* AgHg2GaSe4 in I-42m, (001) surface plane: r2SCAN+rVV10 ionisation energy 5.5 eV
* Y2Co2Al in Immm: r2SCAN+rVV10 mean atomic volume 19 Å^3/atom
* SmTl3 in Pm-3m, (111) surface plane: RPBE ΔE_H (RPBE) 0.10 eV, ΔE_ads(OH) at the RPBE level -1.10 eV, RPBE adsorption energy difference ΔE_H − ΔE_OH 1.20 eV
* AgHf7O16 in P1, (001) surface: r2SCAN (remark: may be polar) surface formation energy 1.1 J/m²
* bismuthinite (Bi2S3) in Pnma: r2SCAN+rVV10 hydrogenic acceptor binding energy 9.0 meV, effective acceptor Bohr radius aA 14.0 Å, effective static dielectric constant seen by a point charge 57.0
* Hf2Ta3Si4 in P41212: r2SCAN shear modulus 120 GPa, E 298 GPa
* InAl3As4 in P-43m: r2SCAN ε_elec from r2SCAN 8.98
* TiSn7O16 in Immm: DD-r2SCANH with spin-orbit coupling theoretical electronic band gap 4.4 eV
* MoGeAs in C2/m: r2SCAN B0 151 GPa
* Cu5Au6 in Immm: LDA ΔHf 0.0 eV per atom
* CaFe2O4-type CaCo2O4, (101) surface plane, ISPIN = 1: r2SCAN surface formation energy 2.1 J/m²
* Sr3Bi2Se6 in Cmcm: r2SCAN magnetic moment 0.0 μ_B/atom
* Y2AlH2 in Cmcm, (061) surface: r2SCAN E_vac − EF 3.5 eV
* Mg3N2 in Ia-3: derived from HSE06, and from the study of self-trapping (r2SCAN, with the carrier's self-interaction removed), with any spin-orbit correction theoretical bandgap with any SOC correction, minus the depth of the hole polaron level 2.14 eV
* LaYO2(O2) in Cm, arsenic atom occupying an oxygen lattice site (As_O): the study of a defect (r2SCAN, against HSE06's band edges) defect formation energy for a midgap Fermi level, minimized over the allowed atomic chemical potentials 8.03 eV
* Mn2FeGe3 in Cmmm, (001) surface plane: r2SCAN surface formation energy 1.4 J/m²
* Sc4PtTe in P21/m: r2SCAN ΔHf -1.0 eV per atom
* Pd4Ge in P-1, (010) surface: r2SCAN E_vac − EF 4.9 eV
* La4AuSi5O18 in P1: r2SCAN (remark: the magnetic order is undecided) magnetic moment 0.0 μ_B/atom
* pyrochlore Lu2Hf2O7 in Fd-3m, (110) surface: r2SCAN surface formation energy 1.3 J/m²
* Zr2Te3 in R-3: r2SCAN+rVV10 ΔHf -1.1 eV per atom
* Y7Ta3O18 in P-1: r2SCAN shear modulus 88 GPa, E 225 GPa
* CsFe(SO4)2 in P-3: derived from the filling of voids (a learned potential's choice of filling) Li insertion capacity 69 mAh/g
* NaLi23Mn4Cl32 in C2/m: r2SCAN+U (remark: the magnetic order is undecided) magnetic moment 0.0 μ_B/atom
* Sr2Cd3Ga in Cm: r2SCAN ΔHf -0.4 eV per atom
* alpha-tin tungstate, iron at an interstitial site (Fe_i): the study of a defect (r2SCAN, against HSE06's band edges) defect formation energy for a midgap Fermi level, minimized over the allowed atomic chemical potentials 0.52 eV, energy to form the interstitial from its elemental reservoir at a mid-gap Fermi level 0.40 eV
* Hf15Ge16Bi in Cm: r2SCAN magnetic moment 0.0 μ_B/atom
* CoB12S11O54 in P1: r2SCAN+rVV10 (remark: the magnetic order is undecided) maximum on-site magnetic moment 0.45 μ_B, magnetization 0.01 T, lowest energy among non-FM spin configurations, referenced to FM 0.0 meV per magnetic atom
* Sr4Ru2O9 in P321: r2SCAN ΔHf -2.3 eV per atom
* lanthanum copper oxyselenide in P4/nmm, (001) surface plane: r2SCAN surface formation energy 0.7 J/m²
* MgHg4Te5 in I-4: a fit to the RPA's screening (on r2SCAN's bands) inverse range of the dielectric screening 1.11 Å⁻¹
* CeCo4B in P6/mmm: r2SCAN magnetic moment 0.5 μ_B/atom [measured: saturation moment per atom = 0.183 μB (CeCo4B type)]